Computed values

compound  symmetry  system  functional  result
Ga₂Al₂N₃As  Cm  +2% biaxial strain in the (010) plane  DFT-LDA  longest Al bond length in the first coordination shell 2.142 Å; ε⊥ (normal to the (010) plane) -1.579 %
GaAlAsSb  Pmm2  +1% uniaxial strain along [100]  DFT (PBE)  longest Al bond length in the first coordination shell 2.655 Å; mean ε_trans -0.237 %
Sr₃Hf₃Al₁₆  C2/m  -3% biaxial strain in the (001) plane  DFT (PBE)  longest Al bond length in the first coordination shell 3.360 Å; ε⊥ (normal to the (001) plane) 4.419 %
InAl2N3  Cm  -0.8% biaxial strain in the (100) plane  DFT (PBE)  longest Al bond length in the first coordination shell 1.979 Å; ε⊥ (normal to the (100) plane) 0.618 %
AlCu  Pmmn  +2.4% biaxial strain in the (010) plane  DFT (PBE)  longest Al bond length in the first coordination shell 2.945 Å; ε⊥ (normal to the (010) plane) -2.584 %
Al2ScInN4  P2/m  +1.6% uniaxial strain along [001]  r2SCAN meta-GGA  longest Al bond length in the first coordination shell 2.104 Å; mean ε_trans -0.331 %
GaAl₂P₃  C222  -2% biaxial strain in the (010) plane  DFT (PBEsol)  longest Al bond length in the first coordination shell 2.352 Å; ε⊥ (normal to the (010) plane) 1.954 %
GaAl3AsSb3  Cm  +1% biaxial strain in the (100) plane  DFT (PBEsol)  longest Al bond length in the first coordination shell 2.726 Å; ε⊥ (normal to the (100) plane) -0.537 %
InGa₃Al₂N₆  Pm  +1% uniaxial strain along [010]  r2SCAN meta-GGA  longest Al bond length in the first coordination shell 1.942 Å; mean ε_trans -0.258 %
Sc₂AlN₃  C2/c  +1.5% biaxial strain in the (100) plane  DFT (PBEsol)  longest Al bond length in the first coordination shell 2.234 Å; ε⊥ (normal to the (100) plane) -0.659 %
Ga₃AlSb₂As₂  Pmm2  +2% biaxial strain in the (100) plane  r2SCAN meta-GGA  longest Al bond length in the first coordination shell 2.669 Å; ε⊥ (normal to the (100) plane) -0.977 %
AlNbO4  Imm2  +1% biaxial strain in the (001) plane  DFT (PBE)  longest Al bond length in the first coordination shell 1.968 Å; ε⊥ (normal to the (001) plane) -1.574 %